First-principles data

Formula & Case & Theory & Remark & Result \\
\hline
Cl substituting for one Al atom at a depth of 4.3 Å in Al/Rh-terminated RhAl(110) & - & BEEF-vdW on rescaled rev-vdW-DF2 geometries & the same calculation in rev-vdW-DF2 missed its lab check on pure metals & substitution energy (Cl taken from gaseous HCl minus ½ H2, Al returned to solid Al) 6.03 eV \\
substitutional Ta on one Si site 6.1 Å below the Si-terminated CoSi2(111) surface & - & r2SCAN+rVV10 on rescaled rev-vdW-DF2 geometries & the same calculation in rev-vdW-DF2 missed its lab check on pure metals; the thin clean slab is slightly more stable with its upper planes slid & substitution energy (Ta taken from solid Ta, Si returned to solid Si) 0.66 eV \\
substitutional Zn on one Si site 0.4 Å below the Si-terminated NbSi2(10-12) surface & - & rev-vdW-DF2 & this method missed its lab check on pure metals & substitution energy (Zn taken from solid Zn, Si returned to solid Si) 0.69 eV; segregation energy (from the like site 4.1 Å deep, negative if this site is favored) -0.44 eV \\
substitutional Hf at a site 3.1 Å below the W(100) surface & - & r2SCAN+rVV10 on rescaled rev-vdW-DF2 geometries & the same calculation in rev-vdW-DF2 missed its lab check on pure metals & substitution energy (Hf taken from solid Hf, W returned to solid W) -0.20 eV; segregation energy (from the like site 4.6 Å deep, negative if this site is favored) -0.39 eV \\
one zinc atom incorporated on the molybdenum sublattice of Mo3Si at 0.6 Å below the silicon-terminated (110) face & - & rev-vdW-DF2 & this method missed its lab check on pure metals & substitution energy (Zn taken from solid Zn, Mo returned to solid Mo) 0.66 eV; segregation energy (from the like site 4.1 Å deep, negative if this site is favored) -1.01 eV \\
one S-for-Si substitution 0.5 Å deep in tetragonal WSi2(112) with Si termination & S moves off-site on relaxation & BEEF-vdW on rescaled rev-vdW-DF2 geometries & the same calculation in rev-vdW-DF2 missed its lab check on pure metals; metastable, as a structure with a displaced host atom lies lower & substitution energy (S taken from gaseous H2S minus H2, Si returned to solid Si) -0.64 eV; segregation energy (from the like site 4.4 Å deep, negative if this site is favored) -1.91 eV \\
V on W's site in amorphous W2N & mean over sites & PBEsol on r2SCAN geometries & not checked against measurements; a learned potential made the glass & substitution energy (against bulk V and bulk W) -0.57 eV \\
O_Mo defect 3.1 Å beneath the Si-terminated surface of tetragonal MoSi2(112) & O moves off-site on relaxation & rev-vdW-DF2 & this method missed its lab check on pure metals & substitution energy (O taken from gaseous H2O minus H2, Mo returned to solid Mo) 2.86 eV; segregation energy (from the like site 5.0 Å deep, negative if this site is favored) -0.78 eV \\
substitutional F on one Si site 0.4 Å below the Si-terminated TaSi2(10-12) surface & F moves off-site on relaxation & rev-vdW-DF2 & this method missed its lab check on pure metals & substitution energy (F taken from gaseous HF minus ½ H2, Si returned to solid Si) -0.77 eV; segregation energy (from the like site 4.2 Å deep, negative if this site is favored) -3.72 eV \\
Cl substituting for one Mo atom 2.3 Å beneath the stepped Mo(321) surface & - & RPBE on rescaled rev-vdW-DF2 geometries & the same calculation in rev-vdW-DF2 missed its lab check on pure metals & substitution energy (Cl taken from gaseous HCl minus ½ H2, Mo returned to solid Mo) 4.44 eV; segregation energy (from the like site 4.0 Å deep, negative if this site is favored) 0.08 eV \\
substitutional B at a site 4.4 Å below the Ir(111) surface & B moves off-site on relaxation & RPBE on rescaled rev-vdW-DF2 geometries & the same calculation in rev-vdW-DF2 missed its lab check on pure metals & substitution energy (B taken from gaseous BH3 minus 3/2 H2, Ir returned to solid Ir) 0.73 eV \\
substitutional N at a site 1.2 Å below the Cu(110) surface & N moves off-site on relaxation & RPBE on rescaled rev-vdW-DF2 geometries & the same calculation in rev-vdW-DF2 missed its lab check on pure metals; metastable, as a structure with a displaced host atom lies lower & substitution energy (N taken from gaseous NH3 minus 3/2 H2, Cu returned to solid Cu) 2.66 eV; segregation energy (from the like site 3.7 Å deep, negative if this site is favored) -1.15 eV \\
Al/Ni-terminated NiAl(110) with one outermost Al atom replaced by Ir & - & RPBE on rescaled rev-vdW-DF2 geometries & the same calculation in rev-vdW-DF2 missed its lab check on pure metals & substitution energy (Ir taken from solid Ir, Al returned to solid Al) 1.49 eV; segregation energy (from the like site 4.2 Å deep, negative if this site is favored) 0.19 eV \\
substitutional Ta on the Ti site in amorphous TiN & arithmetic mean over sites & r²SCAN & not checked against measurements; a learned potential made the glass & substitution energy (against bulk Ta and bulk Ti) 1.09 eV \\
W substituting for one Ru atom 2.3 Å beneath the stepped Ru(10-15) surface & - & BEEF-vdW on rescaled rev-vdW-DF2 geometries & the same calculation in rev-vdW-DF2 missed its lab check on pure metals & substitution energy (W taken from solid W, Ru returned to solid Ru) -0.60 eV; segregation energy (from the like site 3.9 Å deep, negative if this site is favored) -0.26 eV \\
As substituting for one Ni atom at a depth of 5.0 Å in Ni/Si-terminated NiSi(010) & shortest axis b, longest axis c & r2SCAN+rVV10 on rescaled rev-vdW-DF2 geometries & the same calculation in rev-vdW-DF2 missed its lab check on pure metals & substitution energy (As taken from gaseous AsH3 minus 3/2 H2, Ni returned to ferromagnetic solid Ni) 3.16 eV \\